{"formula": "Hf3Cu2", "sg": "I4/mmm", "case": "at 4 GPa", "xc": "r2SCAN", "lattice parameter along the a axis [Å]": 3.197, "length of lattice vector c [Å]": 16.89, "ρ [g/cm^3]": 12.75, "average nearest-neighbor distance ⟨dNN⟩ [Å]": 2.733}
{"formula": "Pb5S3Se2", "sg": "No. 166", "xc": "r2SCAN", "lattice parameter along the a axis [Å]": 4.282, "length of lattice vector c [Å]": 52.43, "ρ [g/cm^3]": 7.721, "average nearest-neighbor distance ⟨dNN⟩ [Å]": 3.019, "minimum first-shell coordination distance d_min of S [Å]": 2.996, "maximum distance from S to its first-shell neighbors [Å]": 3.000}
{"formula": "CaNi3ZnAl", "sg": "No. 10", "case": "uniaxial strain ∥ [100]: -1.5%", "xc": "r2SCAN", "lattice parameter along the a axis [Å]": 4.883, "b [Å]": 3.972, "length of lattice vector c [Å]": 5.103, "ρ [g/cm^3]": 5.829, "average nearest-neighbor distance ⟨dNN⟩ [Å]": 2.521, "minimum first-shell coordination distance d_min of Zn [Å]": 2.546}
{"formula": "CsNdO2", "sg": "No. 166", "case": "pressure: 2 GPa", "xc": "PBEsol", "lattice parameter along the a axis [Å]": 3.584, "ρ [g/cm^3]": 6.872, "average nearest-neighbor distance ⟨dNN⟩ [Å]": 2.530, "measured": "CsNdO2 (β-RbScO2 type, P-6m2) at ambient pressure: density = 6.28 g/cm³ (powder)"}
{"formula": "Hg2Te2Se3S", "sg": "No. 8", "xc": "r2SCAN+D3(BJ)", "lattice parameter along the a axis [Å]": 14.28, "b [Å]": 3.945, "length of lattice vector c [Å]": 7.795, "ρ [g/cm^3]": 7.150, "average nearest-neighbor distance ⟨dNN⟩ [Å]": 2.553, "conventional-cell β [degrees]": 101.8}
{"formula": "BeZnS2", "sg": "No. 115", "xc": "r2SCAN", "lattice parameter along the a axis [Å]": 3.610, "length of lattice vector c [Å]": 5.186, "ρ [g/cm^3]": 3.404, "average nearest-neighbor distance ⟨dNN⟩ [Å]": 2.184, "shortest Zn nearest-neighbor distance [Å]": 2.307}
{"formula": "Pd6CuAu2Zn3", "sg": "No. 65", "xc": "r2SCAN", "lattice parameter along the a axis [Å]": 4.126, "b [Å]": 12.38, "length of lattice vector c [Å]": 6.870, "ρ [g/cm^3]": 12.23, "average nearest-neighbor distance ⟨dNN⟩ [Å]": 2.623, "minimum first-shell coordination distance d_min of Pd [Å]": 2.570}
{"formula": "Cs2NaZnF6", "sg": "No. 225", "case": "pressure: 4 GPa", "xc": "r2SCAN", "lattice parameter along the a axis [Å]": 8.481, "ρ [g/cm^3]": 5.097, "average nearest-neighbor distance ⟨dNN⟩ [Å]": 2.194}